r2SCAN gives Ga4Se3S [R3m] a harmonic mean of the directional hole effective masses of 0.312 mₑ.
PBEsol gives a sheet of GaSe a harmonic mean of the directional hole effective masses of 0.423 mₑ.
optB88-vdW predicts that trigonal YScInN3 [P3m1] (remark: doubtful) has a harmonic mean of the directional hole effective masses of 0.550 mₑ.
BLYP predicts that orthorhombic WHfSi2O8 [Imm2] (remark: doubtful: the gap is so narrow that the bands may be inverted) has a harmonic mean of the directional hole effective masses of 2.743 mₑ.
PBEsol predicts that Be2ZnCdO4 [Pm] (-1% uniaxial strain along [100]) (remark: doubtful) has a harmonic mean of the directional hole effective masses of 0.963 mₑ.
rev-vdW-DF2 gives t-HfO2 (+4.5% isotropic strain within the (001) plane) (remark: doubtful) a harmonic mean of the directional hole effective masses of 1.263 mₑ.
PBE gives tetragonal Ga4Al2P3Sb3 [P-4m2] (remark: doubtful: the gap is so narrow that the bands may be inverted) a harmonic mean of the directional hole effective masses of 0.096 mₑ.
PBEsol predicts that trigonal ordered In0.5Ga0.5N [P3m1] (under uniaxial strain of +1.5% in the [1-100] direction, other dimensions fixed) (remark: doubtful: the gap is so narrow that the bands may be inverted) has a harmonic mean of the directional hole effective masses of 0.117 mₑ.
AM05 gives tetragonal In2Te5 [I4/m] a harmonic mean of the directional hole effective masses of 0.377 mₑ.
GLLB-SC gives monoclinic HgMgSnSe2S2 [C2] a harmonic mean of the directional hole effective masses of 0.532 mₑ.
PBE gives orthorhombic HfSn2GeO8 [Pmmm] a harmonic mean of the directional hole effective masses of 1.889 mₑ.
PBEsol gives alpha-NaAlO2 [R-3m] (+0.5% uniaxial strain along [1-100]) (remark: doubtful) a harmonic mean of the directional hole effective masses of 2.224 mₑ.